Calculated properties

1. AlB3P4 [Imm2]: r2SCAN meta-GGA calculated band gap 0.78 eV
2. CoFe intermetallic [#166]: RPBE magnetic moment 2.08 μB/atom; vs experimental value: CoFe (CsCl type (B2), Pm-3m): saturation moment per atom 2.35 μB (atomically ordered)
3. cubic CdTe: GGA-PBE calculated smallest direct gap 0.580 eV; vs experimental value: band gap 1.56 eV (bulk)
4. lanthanum lutetium aluminum oxide (LaLuAl₂O₆) [#121], uniaxial [110] strain of +1%: r²SCAN+rVV10 (remark: doubtful) directional harmonic mean hole mass ⟨1/mh*⟩⁻¹ 1.185 m₀